- ZnCd3Se4 (#8): Stillinger-Weber (force field) volume 26.4 Å³ per atom
- Ga4InP3As2 (#160), +1% biaxial strain in the (10-10) plane: GFN1-xTB (tight binding) volume 23.7 Å³ per atom
- HgLiNa (#187): RPBE elastic constant C13 10.22 GPa, elastic constant C33 18.08 GPa, elastic constant C44 6.10 GPa, Poisson's ratio (Hill average) 0.295, longitudinal speed of sound in a polycrystal 2.311 km/s, transverse speed of sound in a polycrystal 1.246 km/s
- TaAlO2Se2 (#65): PET-OMat-S (machine-learned potential) (remark: without LO-TO splitting) highest zone-center phonon frequency 569 cm⁻¹
- VHfO4 (#123), at 3 GPa: GGA-PBEsol net magnetic moment 0.17 μB per atom
- MoW7 (#12), +1% biaxial strain in the (001) plane: GGA-PBE volume 16.3 Å³ per atom
- Cd2Mg2TeSe3 (#160), on the lattice of Mg2Zn2TeSe3: GGA-PBEsol (remark: without LO-TO splitting) highest zone-center phonon frequency 363 cm⁻¹
- HfTiGe2 (Amm2), +3% shear strain between [001] and [100]: GGA-PBEsol density of states within about 0.2 eV of the Fermi level 0.476 states/eV per atom, mean Fermi velocity 3.848 10⁵ m/s, energy relative to the unstrained cell 0.633 meV/atom, shear stress 0.312 GPa
- alpha-PbO (P4/nmm): PBE+D3(BJ) mean electron effective mass 0.31 electron masses
- CrAgRb2F6 (#225), -1% uniaxial strain along [110]: GGA-PBE largest spin moment on one atom 2.818 μB, energy relative to the unstrained cell 0.293 meV/atom, uniaxial stress, positive in tension -0.398 GPa
- ferroelectric TaLiO3 (#161), +1.2% biaxial strain in the (11-20) plane: PET-OMAD-S+D3(BJ) (machine-learned potential) energy relative to the unstrained cell 2.728 meV/atom, mean in-plane stress, positive in tension 3.479 GPa
- ReMo3S6Se2 (#156), +1.5% shear strain between [1-100] and [11-20]: r2SCAN+D3(BJ) mean distance to the nearest neighbour 2.413 Å, shortest distance from S to its first shell of neighbours 2.359 Å, longest distance from S to its first shell of neighbours 2.415 Å
- kappa-AlFe3C (#221): GGA-PBEsol net magnetic moment 0.59 μB per atom
- HfZrO4 (Pmmn): GGA-PBEsol theoretical band gap 4.12 eV
- ZnCdS2 (#8): Stillinger-Weber (force field) volume 22.2 Å³ per atom
- Au2Sc (#139): SevenNet-0 (machine-learned potential) volume 18.8 Å³ per atom
- Re2PbO6 (#166): r2SCAN meta-GGA density of states within about 0.4 eV of the Fermi level 0.382 states/eV per atom
- Al3GaIn2N6 (#8): PET-MAD-S 1.6+D3(BJ) (machine-learned potential) volume 12.0 Å³ per atom
- HfTe2 (#164): rev-vdW-DF2 elastic constant C13 11.48 GPa, elastic constant C33 34.27 GPa, elastic constant C44 12.67 GPa
- BiLiSe3 (#167): GGA-PBEsol formation energy -0.24 eV per atom
- InAsO4 (P3121): GGA-PBEsol mean electron effective mass 0.37 electron masses
- WAs2 (#12): PET-OMAD-S (machine-learned potential) volume 16.7 Å³ per atom
- SnSi4Ge5 (#160), -1% biaxial strain in the (10-10) plane: GGA-PBEsol volume 22.3 Å³ per atom
- SnTe (#166), on the lattice of GeTe: DFT-LDA mean distance to the nearest neighbour 2.948 Å, mean distance from the Sn site to its 6 nearest neighbours 2.948 Å